First-principles data

compound	space group	method	longitudinal elastic constant c<sub>l</sub> (input to AMSET) [GPa]
Hf2N2S	Immm	strained cells' stresses (r2SCAN+rVV10)	243